Simulation summary

Crystal & Space group & Case & Theory & Remark & Result \\
\hline
monoclinic hafnium dioxide & - & W_{Hf}–Hᵢ center, overall spin moment 1 μB when the defect charge is -2, 0 μB when it is -3 & DD-r²SCAN & such barriers missed their lab check, and real ones can be far lower & classical electron capture barrier at charge -2 from the configuration coordinate diagram 0.00 eV; Marcus barrier for electron capture in charge state -2 0.00 eV \\
C (carbon) & Fd3̄m, cubic & Al_{C}–N_{C} center, charge -1, Cs symmetry, atom: the defect's N, with 2 C and 1 Al as neighbours & HSE06 at r²SCAN's lattice & - & largest wavenumber from the one-atom partial Hessian (rest of the lattice frozen) 1057 cm⁻¹ \\
third transition state in the aqueous cleavage of the Ge-Ge bond of GeH2(OH)-GeH3 (a cluster model of germanium) by F⁻ with NH4⁺ & - & 3 further explicit waters, etchant at 1 mol/L, its parts already together, associative path; at this point: H transfer & ωB97M-V/SMD//B3LYP-D4 & - & IAO atomic charge at the Ge centre 1.22 e; leaving Ge atom charge (IAO) -0.09 e \\
α-gallium(III) nitride & - & Beᵢ center, q = +2 & r²SCAN & such values missed their lab check, which had only other elements & average change in gallium 2p binding energy from its perfect-crystal value for 3 atoms 2.3 Å from the defect center (initial-state approximation) 1.35 eV; average change in gallium 2p binding energy from its perfect-crystal value for 3 atoms 2.6 Å from the defect center (initial-state approximation) 1.00 eV; average change in gallium 2p binding energy from its perfect-crystal value for 2 atoms 3.8 Å from the defect center (initial-state approximation) 1.05 eV \\
nonpolar o-phase (Pbcn) ZrO₂ (100) film with 6 layers of metal ions and vacuum on both sides & - & Miller indices referred to a 5.0 × 5.6 × 5.2 Å cell, 1 HF adsorbed per 29 Å² surface cell on each side & r²SCAN on r²SCAN+rVV10 geometries & not checked against measurements & energy of the parent bulk crystal relative to the bulk monoclinic (P21/c) phase 125.9 meV per cation \\
the reaction H2O* → OH* + H* on Ru(0001) precovered with 1.3 dmbd per nm² & - & 1.59 nm² cell, dmbd: 2,3-dimethylbutadiene & rev-vdW-DF2 & this method missed its lab check on clean surfaces' barriers; the clean surface's cell may differ in width & coverage-induced shift of the transition-state energy from its clean-surface value, both relative to the gas phase -0.10 eV \\
diamond-cubic germanium & - & Rh_{Ge} center, ground-state structure at each charge state q & HSE06 & - & formation energy relative to the unstrained crystal at -1.5% hydrostatic volume strain, defect charge 0 -31 meV; formation energy relative to the unstrained crystal at +1.5% hydrostatic volume strain, defect charge 0 29 meV; ΔEf at -2% biaxial strain in the (001) plane, lowest-energy defect orientation, q = 0 -190 meV; ΔEf at +2% biaxial strain in the (001) plane, lowest-energy defect orientation, q = 0 -31 meV; ΔE_form (-1% strain, uniaxial stress ∥ [110], q = 0, most stable orientation) -42 meV; ΔE_form (+1% strain, uniaxial stress ∥ [110], q = 0, most stable orientation) -49 meV \\
α-cristobalite SiO2(101) with 4.9 single silanols per nm² & - & band of the antisymmetric Si-O stretch of O bonded to two Si (one mode per cell) at the reacting site after the step O-H* + SiMe3(OEt) → O-SiMe2(OEt)* + CH4, 1.6 nm² cell & r²SCAN+rVV10 & not checked against measurements; the product may have lower forms & IR intensity per cell with the field normal to the surface 330 km/mol \\
CoSi₂ (cobalt disilicide) & Fm3̄m, cubic & aluminum atoms randomly occupying silicon lattice sites, concentration 4% on the silicon sublattice, 2.9 per 100 sites overall & r²SCAN on PBEsol geometries & - & approximate percentage of the projected density of states at EF on Co atoms 79 %; approximate percentage of the projected density of states at EF on Si atoms 21 %; approximate percentage of the projected density of states at EF on Al atoms 1 % \\
clean (100) surface of Si₀.₅Ge₀.₅ with a p(2×2) arrangement of buckled dimers & - & one impact of a neutral 15 eV Ar atom, incident along the normal, aimed at a point 0.1 Å from the highest Si atom, on a line that passes 0.10 Å from Si 0.9 Å below the top and 1.97 Å from Ge 3.1 Å below the top, slab at 0 K & r²SCAN+rVV10 on r²SCAN geometries & not checked against measurements; not converged with the k-mesh; one trajectory, not a mean & ΔE from the pre-impact slab and free projectile to the relaxed slab and everything that left it, at rest 2.02 eV \\
InGaZnO₄ (indium gallium zinc oxide) & - & oxygen recoil atom, layered, Ga/Zn-ordered structure, axes b < a < c, bonded to 3 In and 1 Zn, 182-atom cell at 0 K, kicked along [0.04 1 0.49], 31° from pointing at a bonded neighbour, on a line that passes 1.1 Å from the O atom 2.6 Å ahead & r²SCAN molecular dynamics & - & highest kinetic energy reached by any atom except the primary knock-on atom after a recoil of 11.9 eV 1.6 eV; highest kinetic energy reached by any atom except the primary knock-on atom after a recoil of 17.2 eV 2.2 eV \\
gas-phase dissociative electron attachment e⁻ + PMe2(NEtMe) → PMe(NEtMe)⁻ + CH3 & - & - & B2GP-PLYP-D3(BJ)//ωB97X-D3(BJ) & not checked against measurements & thermochemical reaction threshold ΔE(0 K) 2.43 eV \\
aqueous cleavage of the Si-O bond of Si(OH)3-OAs(OH)2 (a cluster model of arsenic-doped oxide) by water (helped by NH3) & - & 1 M etchant, 3 more waters treated explicitly, associative channel & PBE0-D3(BJ)/SMD//B3LYP-D4 & this method missed its lab check & ΔG(separated reactants → reactant complex) at 25 °C 0.1 kJ/mol; G_rel of the Si–O bond-forming, H-transfer transition state TS1 (25 °C, zero at separated reactants) 52.8 kJ/mol; relative Gibbs energy of the intermediate adduct (25 °C, separated reactants taken as zero) 35.7 kJ/mol; Gibbs free energy of TS2 (Si–O bond cleavage) relative to the separated reactants at 25 °C 49.9 kJ/mol; free energy of the product complex with respect to the isolated reactants at 25 °C 5.7 kJ/mol \\
H-capped Si(110) with H bonded 1:1 to the top-layer Si atoms & - & C atom (in C5H3F6O2; bonded to 3 F and C; one of 2 alike) of reacted hexafluoroacetylacetone (enol) (turned into C5H3F6O2 (with H from the slab, on Si)), adsorbed at a surface density of 0.80 × 10¹⁴ per cm² & PBEsol ΔSCF on r²SCAN+rVV10 geometries & its lab check passed, but had no case like this; other products may be lower & C 1s binding energy (referenced to the vacuum level of the adsorbate-free surface, calibrated to one measured line) 296.77 eV \\
wurtzite zinc(II) oxide & P6₃mc, hexagonal & S_{O} center, charge +1, spin 1/2, about C1 symmetry, nucleus: O with 4 Zn at 1.96 to 1.98 Å, 3.24 Å from the atom with the most spin & r²SCAN on HSE06 geometries & this charge is never the stable one; not fully relaxed; probably depends on the cell's size; sensitive to the k-mesh; rough, as it's sensitive to the k-mesh; in a test radical the isotropic part was over 25% off the all-electron value & isotropic hyperfine interaction with the oxygen-17 nucleus -2.38 MHz; ¹⁷O anisotropic HFCC A_aniso (A∥ = A_iso + 2A_aniso) -3.33 MHz \\
the reaction Rh(EtCp)(cod)* → Rh(cyclo[CCH2CH2CHCHCH2CH2CH])(EtCp)* + H* on Rh(211) precovered with 7.3 CO per nm² & - & 1.78 nm² cell, cod: 1,5-cyclooctadiene & RPBE//rev-vdW-DF2 & the reactant is unbound in this method, so this means little & energy barrier for the surface reaction from the adsorbed initial state 0.22 eV \\
the aqueous equilibrium [Mn(H2O)6]²⁺ + I⁻ ⇌ [MnI(H2O)5]⁺ + H2O & - & - & ωB97M-V/SMD//B3LYP-D4 with 12 explicit outer waters & this method missed its lab check; the method's mean absolute error on like measurements is 2.5 log units & base-10 logarithm of the binding constant K at 25 °C -1.3; standard reaction Gibbs energy at 25 °C 7.6 kJ/mol \\
Sb at the (530)[001] Σ17 symmetric tilt GB in bcc Mo & - & A = 0.87 nm² per solute & PBEsol & the same calculation in r2SCAN missed its lab check & segregation energy at the preferred site with respect to the substitutional position in bulk Mo (negative = exothermic) -0.89 eV \\
the gas-phase dissociative electron attachment e⁻ + P(NH2)(NHtBu)2 → P(NHtBu)2 + NH2⁻ & - & - & ωB97M-V//ωB97X-D3(BJ) & not checked against measurements & thermochemical reaction threshold ΔE(0 K) 2.80 eV \\
Fe (elemental iron) & Im3̄m, cubic & under uniaxial tension along [110], all other stress components relaxed & RPBE & functionals differ widely for this metal & Cauchy stress at 1% tensile strain 1.94 GPa; Cauchy stress at 2.5% tensile strain 4.50 GPa; Cauchy stress at 5% tensile strain 8.79 GPa; Cauchy stress at 7.5% tensile strain 12.5 GPa; Cauchy stress at 10% tensile strain 15.5 GPa; Cauchy stress at 12.5% tensile strain 18.1 GPa \\
(11̄02)-oriented α-Al₂O₃ with a hydroxylated surface (4.1 terminal and 4.1 bridging OH sites/nm²) & - & band of the bend of OH bonded to three Al (the highest in wavenumber of 4 such; 2 modes per cell) at the reacting site after the step O-H* + SiMe3(NMe2) → O-SiMe3* + HNMe2, A_cell = 1.2 nm² & PBEsol & not checked against measurements; the product may have lower forms; rough, from few k-points & in-plane IR intensity per cell (x + y) 870 km/mol \\
F interstitial in amorphous Ga₂O₃ & - & per-site values, averaged & HISS & a learned potential made the glass; not checked against measurements; a lower hop is often missed; one hop doesn't show how mobile it is & smallest single-hop migration energy barrier for F at charge -1 0.97 eV \\
aqueous [Hf(C2H3O2)(OH)2(H2O)4]⁺ & - & distorted dodecahedral, singlet, ligand bound by 2 carboxyl O; ligand, in any protonation state: acetate & ωB97M-V/SMD//B3LYP-D4 with no outer waters & - & energy of the highest occupied molecular orbital -10.729 eV; orbital energy of the possibly diffuse LUMO 0.524 eV; implicit solvation energy -361.1 kJ/mol; dipole moment about the center of mass 9.81 D \\
amorphous In-Ga-Zn-O (In:Ga:Zn = 2:3:1) & - & O atom (bonded to 1 In and 2 Ga at 1.82 to 2.38 Å), quenched sample no. 4, free of defects & LAK on r²SCAN geometries & such values missed their lab check; a learned potential made the glass & ¹⁷O QCC (C_Q) 5.02 MHz \\